{"formula": "Au1 Cr2 Ga1 O4", "sg": "C2/m", "xc": "MACE-MPA-0 (machine-learned potential)", "remark": "not the ground state", "lowest optical phonon frequency at Γ (imaginary shown as negative) [cm^-1]": -65.19}
{"formula": "Co3Pt2Ni3", "sg": "P-4m2", "xc": "EAM (force field)", "lowest optical phonon frequency at Γ (imaginary shown as negative) [cm^-1]": 91.50}
{"formula": "Ga1 Sb1 Se2 Te1", "sg": "R3m", "xc": "PBE+D3(BJ)", "lowest optical phonon frequency at Γ (imaginary shown as negative) [cm^-1]": 39.71}
{"formula": "Zn3S2Te", "sg": "P3m1", "xc": "r2SCAN meta-GGA", "lowest optical phonon frequency at Γ (imaginary shown as negative) [cm^-1]": 47.42}
{"formula": "Fe1 La1 O6 Pb1 Ti1", "sg": "F-43m", "xc": "MACE-MPA-0 (machine-learned potential)", "lowest optical phonon frequency at Γ (imaginary shown as negative) [cm^-1]": -188.5}
{"formula": "Al1 Rh2", "sg": "I4/mmm", "xc": "AM05", "lowest optical phonon frequency at Γ (imaginary shown as negative) [cm^-1]": 128.0}
{"formula": "Al1 Ga1 In2 S6", "sg": "P-6m2", "xc": "r2SCAN meta-GGA", "lowest optical phonon frequency at Γ (imaginary shown as negative) [cm^-1]": -110.7}
{"formula": "BiSbTe3", "sg": "R3m", "xc": "PBE+D3(BJ)", "lowest optical phonon frequency at Γ (imaginary shown as negative) [cm^-1]": 46.43}
{"formula": "Hg1 Ti3", "sg": "Pm-3m", "xc": "DFT-LDA", "lowest optical phonon frequency at Γ (imaginary shown as negative) [cm^-1]": 146.2}
{"formula": "WNbAl10", "sg": "P312", "xc": "PET-OMat-S (machine-learned potential)", "lowest optical phonon frequency at Γ (imaginary shown as negative) [cm^-1]": 134.5}
{"formula": "Cu3TeS3Cl", "sg": "R3m", "xc": "DFT (PBE)", "lowest optical phonon frequency at Γ (imaginary shown as negative) [cm^-1]": 54.67}
{"formula": "AuCu2", "sg": "P-3m1", "xc": "PET-OMAD-S (machine-learned potential)", "lowest optical phonon frequency at Γ (imaginary shown as negative) [cm^-1]": 74.89}
{"formula": "TiSi (titanium monosilicide)", "sg": "Cmmm", "case": "under biaxial strain of +3% in the (001) plane, other dimensions fixed", "xc": "DFT (PBE)", "lowest optical phonon frequency at Γ (imaginary shown as negative) [cm^-1]": 107.6}
{"formula": "Mo2IrCu", "sg": "Pmm2", "xc": "PET-OMAD-S (machine-learned potential)", "lowest optical phonon frequency at Γ (imaginary shown as negative) [cm^-1]": 91.07}
{"formula": "Cd1 K1 Sb1", "sg": "P4/nmm", "case": "ε_[110] = +1.5%, uniaxial", "xc": "r2SCAN meta-GGA", "remark": "doubtful", "lowest optical phonon frequency at Γ (imaginary shown as negative) [cm^-1]": 24.03}
{"formula": "Ge1 Pd4 Si3", "sg": "Pm", "xc": "MACE-MPA-0 (machine-learned potential)", "lowest optical phonon frequency at Γ (imaginary shown as negative) [cm^-1]": 78.57}